- AgCdCuGeTe₄ [I4̄]: r²SCAN+D3(BJ)-ATM+SOC ΔH_mix relative to Cu₂CdGeTe₄ (I4̄2m) and Ag₂CdGeTe₄ (I4̄2m) -0.494 meV atom⁻¹